* HfSi2 [Cmcm], free-standing 0.47 nm diameter [100] nanowire, 4 atoms per repeat, as HfSi3: r2SCAN meta-GGA (remark: magnetic here, unlike the bulk, perhaps spuriously) Fermi-level DOS per atom 0.429 states/(eV atom)
* YAG (yttrium aluminium garnet) [Ia-3d], bromine substitutional on oxygen, in the growth that favours it most, with chemical potentials relative to the elements of -2.37 eV for Br and -5.5 eV for O: r²SCAN with HSE06 band edges (remark: not checked against measurements) formation energy E_f of the defect with charge +2 for a Fermi level at the top of the valence band -1.48 eV, formation energy E_f of the defect with charge +1 for a Fermi level at the top of the valence band -0.38 eV, formation energy E_f of the defect with charge -1 for a Fermi level at the top of the valence band 11.57 eV, defect formation energy at mid-gap 2.75 eV
* trimolybdenum silicide [Pm-3n], Cl(i) migration, at the highest saddle for diffusion in three dimensions, Cl next to 3 Mo and 2 Si: r2SCAN meta-GGA shortest Cl-Mo interatomic distance 2.20 Å, shortest Cl-Si interatomic distance 2.43 Å, distance from Cl to the nearest ideal Mo lattice site 1.73 Å, jump length of Cl 1.45 Å
* ordered Hf0.5Zr0.5O2 [Pc], nitrogen substitutional on oxygen adjacent to a titanium substitutional on hafnium, an ordered alloy, in its lowest form at each charge: r2SCAN meta-GGA (remark: not checked against measurements) V_rel (q = +1, E_F = VBM) -0.8 Å^3, relaxation volume ΔV_rel of the +1 charge state, Fermi energy at the conduction band edge 1.3 Å^3, strain derivative of the defect formation energy, dE_f/dε, for biaxial tension in the (001) plane, q = +1, E_F at the VBM 54 meV/%, dE^f/dε under [100] uniaxial tension, charge state +1, E_F = E_V 47 meV/%
* bare (111)-oriented Ir, band of the symmetric Ir-C stretch of CH bonded to two C and Ir (one mode per cell) at the reacting site after the step RuCp2 → Ru(C5H5)* + C5H5*, 1.0 nm² cell: rev-vdW-DF2 (remark: not checked against measurements; the product may have lower forms) IR intensity per cell with the field normal to the surface 0.5 km/mol
* a-SiO2 (4.1 OH/nm²), band of the rock of CH3 bonded to N (the 3rd highest in wavenumber of 3 such; 2 modes per cell) at the reacting site before the step O-H* + (O)2Hf(C5H5)(NMe2)* → (O)3Hf(C5H5)* + HNMe2 (earlier: HfCp(NMe2)3 binds at O-H and loses NMe2 as HNMe2, then the grafted group loses NMe2 as HNMe2 to another O-H), 1.5 nm² cell: rev-vdW-DF2 (remark: not checked against measurements; one small patch, and a learned potential made the glass) IR intensity per cell with the field normal to the surface 0.5 km/mol
* 4-atom Mn cluster on CH3-covered Si(111) with full coverage of one CH3 on each top-layer Si atom, lowest form found, unreacted with the surface: rev-vdW-DF2 (remark: the same calculation in r2SCAN+rVV10 missed its lab check; rests on an intact structure that is metastable against reacting with the surface; the program warned about an electronic state; its magnetic state differs between methods) binding energy per atom relative to free atoms (positive = bound) 1.08 eV
* wurtzite gallium mononitride [P63mc], iron substitutional on gallium adjacent to a lithium substitutional on gallium, charge +1, spin 3, about Cs symmetry, nucleus: N with 3 Ga at 1.95 to 1.96 Å and 1 Li at 2.20 Å, 3.85 Å from the atom with the most spin, mean of 2 alike: HSE06 hybrid DFT (remark: may be spin-contaminated) ¹⁴N isotropic hyperfine coupling constant 4.12 MHz, axial part b of the ¹⁴N hyperfine interaction (A∥ = a_iso + 2b) 5.89 MHz, C_Q(¹⁴N) 4.42 MHz, η_Q 0.04, Voronoi atomic spin population ρ 0.760 electrons, s-orbital spin population in the atom's PAW sphere 0.019 electrons
* vacancy-compensated Ba-doped Pca2₁ HfO2, Ba on 6.25% of cation sites and vacancies on 3.12% of O sites, (111) film at 0% biaxial strain, one quasi-random Hf30Ba2O62 cell, single domain, axis 1 the long one and 3 along the polarization as counted from fluorite: DFT (PBEsol) (remark: not checked against measurements) piezoelectric stress coefficient e33 -1.45 C/m2, piezoelectric stress coefficient e31 -1.56 C/m2, piezoelectric stress coefficient e32 -1.77 C/m2, piezoelectric stress coefficient e15 -0.33 C/m2, piezoelectric stress coefficient e24 0.46 C/m2
* gaseous ReO2F, name: fluorodioxorhenium: binary-encounter-Bethe (BEB) theory on G0W0 levels//ωB97X-D3(BJ) (remark: not checked against measurements) 12 eV total electron ionisation (EI) cross-section 0.227 Å², 15 eV total electron ionisation (EI) cross-section 0.742 Å², 20 eV total electron ionisation (EI) cross-section 2.38 Å², 30 eV total electron ionisation (EI) cross-section 5.00 Å², 50 eV total electron ionisation (EI) cross-section 7.50 Å², 70 eV total electron ionisation (EI) cross-section 8.38 Å²
* sublimation Zn2(C9H20N3)2(hmds)2(s) → Zn2(C9H20N3)2(hmds)2(g) (C9H20N3 has SMILES CCN(CC)C(=[N-])N(CC)CC), molecular crystal, space group P-1, 2 formula units per primitive cell: r²SCAN+rVV10//rev-vdW-DF2 (remark: the same calculation in rev-vdW-DF2 missed its lab check on differences between like compounds) electronic sublimation energy (no vibrational corrections) 180.4 kJ/mol, subl. enthalpy (298 K, ΔE_static − 2RT approximation) 175.4 kJ/mol
* amorphous oxide of In and Zn in the atomic ratio 1:2, O atom (bonded to 4 Zn; 3.18 Å from the defect) at an O vacancy (charge +2; the missing O was bonded to 2 In and 2 Zn; nearest metals Zn at 2.1 Å, Zn at 2.3 Å, In at 2.4 Å, In at 2.4 Å and Zn at 2.8 Å): r2SCAN meta-GGA (remark: such values missed their lab check; a learned potential made the glass; includes a lasting rearrangement of the glass) ¹⁷O C_Q 2.18 MHz, asymmetry parameter η of the electric field gradient tensor 0.47
* a single Y adatom on Rh(111): r²SCAN+rVV10 (remark: this method missed its lab check on barriers; the slab's magnetism may be an artefact) surface migration energy by the hopping mechanism, easiest direction 0.178 eV
* a-In–Ga–Zn–O with cation ratio In:Ga:Zn = 2:1:2, Zn atom (bonded to 4 O; 3.93 Å from the defect) at an O vacancy (charge 0; the missing O was bonded to 2 In and 2 Ga; nearest metals In at 1.9 Å, Ga at 2.1 Å, Ga at 2.2 Å, In at 2.4 Å and Zn at 2.9 Å): LAK on r²SCAN geometries (remark: such values missed their lab check; a learned potential made the glass; it may ionize in a larger cell; the sign means little, as η is near 1) ⁶⁷Zn quadrupole coupling C_Q (eQV_zz/h) 22.3 MHz
* substitutional P on the Si site at the NiSi2(111)/3C-SiC(111) coincidence interface (both sides Si-terminated), substituting on the most compressed Si site, one solute atom per 1.13 nm², matched at 9:13 surface cells, rotated by 13.9°, SiC strained by 2.9% and 2.9%: r2SCAN meta-GGA (remark: not checked against measurements; an idealized interface, with no sites tried inside the SiC) solute binding energy relative to a substitutional site in bulk NiSi2, negative if bound 0.13 eV
* amorphous oxide of In and Zn in the atomic ratio 5:1, Zn atom (neighbours O at 1.89, 1.98 and 2.02 Å; H at 1.69 Å; nearest metal In at 2.88 Å; 1.69 Å from the defect) at interstitial H (charge -1; as H on metal; nearest metals Zn at 1.7 Å, In at 2.0 Å, Zn at 2.5 Å, Zn at 3.2 Å and In at 3.3 Å): HSE06 ΔSCF on r²SCAN geometries (remark: not checked against measurements; a learned potential made the glass; usually not the lowest form at this charge; without the cell's charged background, about 0.2 eV higher per unit of positive charge) ΔBE(Zn 2p) relative to the Zn mean in the defect-free film -0.24 eV
* hexagonal lanthanum sesquioxide [P-3m1], nitrogen substitutional on oxygen adjacent to a zirconium substitutional on lanthanum, charge +1, spin 1/2, on the O site with 6 La at a mean 2.73 Å, about C1 symmetry, nucleus: La with 7 O at 2.35 to 2.79 Å, 4.85 Å from the atom with the most spin: PBEsol on HSE06 geometries (remark: this charge is never the stable one; the isotropic part lacks core polarization) A_iso(¹³⁹La) 12.0 MHz, anisotropic ¹³⁹La hyperfine coupling constant b (A∥ = a + 2b) 2.59 MHz
* dissociation of adsorbed COH into adsorbed OH and adsorbed carbon on the Si-terminated HfSi(210) surface (axis setting b < c < a): RPBE//rev-vdW-DF2 (remark: not checked against measurements; the surface itself rearranges) ΔE_r (each adsorbed species calculated separately) -0.97 eV
* (110)-oriented α-PdCl2, reaction Pd* + 2 Cl* + 2 N2H4(g) → Pd vacancy + PdCl2(N2H4)2(g) at a top Pd atom (originally bonded to 4 Cl), 1.55 nm² cell: HSE06-D3(BJ)//r²SCAN+rVV10 (remark: not checked against measurements) ΔE_rxn per atom removed (overall reaction) 1.60 eV
* gaseous GeMe3(dmae), name: (2-dimethylaminoethoxy)trimethylgermane: binary-encounter-Bethe (BEB) theory on G0W0 levels//ωB97X-D3(BJ) (remark: not checked against measurements) 10 eV total electron ionisation (EI) cross-section 0.259 Å², 12 eV total electron ionisation (EI) cross-section 1.23 Å², 15 eV total electron ionisation (EI) cross-section 3.90 Å², 20 eV total electron ionisation (EI) cross-section 10.5 Å², 30 eV total electron ionisation (EI) cross-section 20.1 Å², 50 eV total electron ionisation (EI) cross-section 27.8 Å²
* substrate-free 1L 2H-MoS2 containing an intralayer Nb interstitial: r²SCAN+rVV10 (remark: the same atoms are lower as another defect; such values missed their lab check) (+/2+) double donor level above the valence band -0.65 eV, (+/2+) double donor level below the conduction band 2.42 eV, defect level ε(+2/+1) with respect to the vacuum level -6.81 eV, (0/+) donor level above the valence band 0.20 eV, (0/+) donor level below the conduction band 1.56 eV, defect level ε(+1/0) with respect to the vacuum level -5.96 eV
* otherwise clean InP(111)A-2×2, reaction AsH2C(CH3)3(g) + Cl* → AsHC(CH3)3* + HCl(g) (exchange with a surface group; the molecule's H atom bonds to the surface group's Cl atom, and the rest of the molecule stays on the surface) at a surface In atom, a neighbouring P bears H, 1.80 nm² cell: transition-state theory on rev-vdW-DF2//r²SCAN+rVV10 (remark: not checked against measurements; the products lie above the transition state) log10 k_ads→TS (k in s⁻¹) at 400 °C 4.1, log10 k_ads→TS (k in s⁻¹) at 550 °C 5.7, log10 k_ads→TS (k in s⁻¹) at 700 °C 6.8
* a-In–Ga–Zn–O with cation ratio In:Ga:Zn = 10:1:1, O atom (bonded to 3 In; to 4 In without the defect; 2.38 Å from the defect) at an O vacancy holding one H (charge +1; as H on metal; the missing O was bonded to 4 In; nearest metals In at 2.0 Å, In at 2.5 Å, In at 2.6 Å, In at 3.4 Å and In at 4.2 Å): r2SCAN meta-GGA (remark: such values missed their lab check; a learned potential made the glass) ¹⁷O C_Q 6.35 MHz, asymmetry parameter η of the electric field gradient tensor 0.51
* amorphous In-Ga-Zn oxide (In:Ga:Zn = 4:1:1), In atom (bonded to 5 O; to 6 O without the defect; 3.64 Å from the defect) at two interstitial H from a split H2 (charge 0; as one H on metal and a hydroxyl; the metals nearest to either H are In at 1.8 Å, In at 2.6 Å, In at 2.6 Å, In at 2.6 Å and In at 2.7 Å): r2SCAN meta-GGA (remark: such values missed their lab check, which had only other elements; a learned potential made the glass) ¹¹⁵In NQCC (C_Q) -132 MHz, asymmetry parameter η of the electric field gradient tensor 0.54
* adsorbate-free Mo (110) facet, Ti atom (in Br4Ti; bonded to 4 Br, and to 4 Mo of the surface) of reacted TiBr4 (split into Br2Ti (on Mo) and 2 × Br (on Mo)), coverage 0.89 per nm²: PBEsol ΔSCF on r²SCAN+rVV10 geometries (remark: not checked against measurements; other products may be lower; less sure for a transition metal in a compound) shift in Ti 2p3/2 core ionisation energy (binding energy plus adsorbate-free surface work function) relative to titanium attached to 4 Br in TiBr4 gas -4.84 eV
* single Mg atom adsorbed at a close-packed step of Pt(100): RPBE (remark: the same calculation in r2SCAN+rVV10 missed its lab check on metal adatoms) E_ad at the lower side of the step edge (isolated-atom reference, negative = stable) -3.443 eV
* c-boron nitride, oxygen substitutional on nitrogen adjacent to a boron vacancy, charge -1, spin 1/2, about Cs symmetry, nucleus: N with 3 B at 1.51 to 1.52 Å, with the most spin: HSE06 hybrid DFT ¹⁴N isotropic hyperfine coupling constant 54.7 MHz, axial part b of the ¹⁴N hyperfine interaction (A∥ = a_iso + 2b) 33.7 MHz, C_Q(¹⁴N) 2.34 MHz, η_Q 0.05, Voronoi atomic spin population ρ 0.631 electrons, s-orbital spin population in the atom's PAW sphere 0.027 electrons
* interstitially incorporated Ba in amorphous Si2N2O, charge 0, mean over cells' lowest sites: PBEsol on r²SCAN geometries (remark: not checked against measurements; a learned potential made the glass; the guest binds to a flaw of the glass in some cells) heat of solution relative to bulk Ba -2.02 eV, solution energy (atomic Ba reference) -4.14 eV
* cobalt at the coincidence interface joining Rh(111) to bcc Ta(110), substituting for Rh 1.2 Å from the interface plane, one solute atom per 0.75 nm², matched at 6:5 surface cells, rotated by 19.5°, Ta strained by -0.4% and -2.4%: r2SCAN meta-GGA (remark: not checked against measurements; an idealized interface, with no sites tried inside the Ta) segregation energy ΔE_seg from a bulk Rh substitutional site (negative if bound) 0.12 eV
* a-In–Ga–Zn–O with cation ratio In:Ga:Zn = 3:1:1, O atom (bonded to 2 In, 1 Ga and 1 Zn; 3.30 Å from the defect) at an O vacancy holding two H (charge +2; as one H on metal and a hydroxyl; the missing O was bonded to 1 In and 2 Ga; nearest metals Ga at 1.9 Å, Ga at 2.2 Å, In at 2.8 Å, In at 3.4 Å and In at 3.5 Å): HSE06 on r²SCAN geometries (remark: such values missed their lab check; a learned potential made the glass) ¹⁷O C_Q -2.11 MHz
* C diffusion along the coincidence interface of Cu(111) with two sheets of 2H-MoS2, matched at 19:12 surface cells, rotated by 6.6°, MoS2 strained by -0.2% and -0.2%: RPBE+D4 (remark: the same calculation in r2SCAN missed its lab check; an idealized interface) diffusion barrier of interstitial C along [-101] 0.94 eV, diffusion barrier of interstitial C along [1-21] 0.94 eV
* Ga dangling bond with three N back-bonds plus an added F atom near the interface between SiO2 and GaN(1-100), 0.7 Å into the GaN from interface 2: HSE06 hybrid DFT (remark: one site in one model; the site was built around H, so may be tight; a lower structure may be missing; not checked against measurements) binding energy of F relative to a free F atom (positive if bound), charge state 0 before and after binding 5.12 eV, energy gain upon attaching an isolated fluorine atom with the electron chemical potential at the VBM of GaN 2.21 eV, BE w.r.t. free F atom (positive = bound, midgap E_F in GaN) 3.82 eV, E_b vs. free F atom (E_F = E_c of GaN, > 0 if bound) 5.12 eV